First-principles data

1. monoclinic InGaZnO4 (IGZO) (P2/m, #10), Zn–Zn defect pair (ZnGa–ZnGa), Ga and Zn ordered in rows, charge 0, spin 1, about C2h symmetry, nucleus: Ga with 5 O at 1.86 to 2.20 Å, 3.8 Å from the atom with the most spin, mean of 4 alike: HSE06 (remark: the isotropic part lacks core polarization) ⁶⁹Ga A-tensor eigenvalue of least magnitude -2.62 MHz, intermediate-magnitude principal value of the ⁶⁹Ga hyperfine tensor -3.05 MHz, gallium-69 hyperfine parameter along the principal axis of strongest coupling -3.45 MHz
2. zinc-blende gallium arsenide, vacancy–H defect pair (V_As–H_i), charge +1, spin 1/2, about Cs symmetry, nucleus: Ga with 4 As at 2.45 to 2.46 Å, 4.08 Å from the atom with the most spin: HSE06 (remark: this charge is never the stable one; the isotropic part lacks core polarization) ⁶⁹Ga A-tensor eigenvalue of least magnitude 100 MHz, intermediate-magnitude principal value of the ⁶⁹Ga hyperfine tensor 102 MHz, gallium-69 hyperfine parameter along the principal axis of strongest coupling 121 MHz
3. alpha-gallium nitride, As–vacancy defect pair (AsN–VGa), charge -2, spin 1/2, about Cs symmetry, nucleus: Ga with 4 N at 1.94 to 1.95 Å, 5.41 Å from the atom with the most spin, mean of 2 alike: HSE06 (remark: the isotropic part lacks core polarization) ⁶⁹Ga A-tensor eigenvalue of least magnitude 11.6 MHz, intermediate-magnitude principal value of the ⁶⁹Ga hyperfine tensor 11.8 MHz, gallium-69 hyperfine parameter along the principal axis of strongest coupling 16.0 MHz
4. β-gallium oxide, Si–vacancy defect pair (SiGa–VGa), charge -1, spin 1/2, on the Ga site with 4 O at a mean 1.84 Å and the Ga site with 4 O at a mean 1.84 Å, about Cs symmetry, nucleus: Ga with 6 O at 1.91 to 2.12 Å, 2.01 Å from the atom with the most spin: HSE06 (remark: this charge is never the stable one; the isotropic part lacks core polarization) ⁶⁹Ga A-tensor eigenvalue of least magnitude -77.9 MHz, intermediate-magnitude principal value of the ⁶⁹Ga hyperfine tensor -79.6 MHz, gallium-69 hyperfine parameter along the principal axis of strongest coupling -80.6 MHz
5. zinc-blende GaP (F-43m), vacancy of P, charge -2, spin 1/2, about C2 symmetry, nucleus: Ga with 3 P at 2.41 to 2.57 Å and 1 Ga at 2.84 Å, with the most spin, mean of 2 alike: HSE06 (remark: this charge is never the stable one; the isotropic part lacks core polarization) ⁶⁹Ga A-tensor eigenvalue of least magnitude 1474 MHz, intermediate-magnitude principal value of the ⁶⁹Ga hyperfine tensor 1486 MHz, gallium-69 hyperfine parameter along the principal axis of strongest coupling 1548 MHz